First-principles data

| Formula | Space group | Method | Remark | Highest-frequency Γ mode without LO–TO splitting [cm-1] |
|---|---|---|---|---|
| tetragonal Ta3Cr2Rh | P4/mmm | SevenNet-l3i5 (machine-learned potential) | without LO-TO splitting | 261 |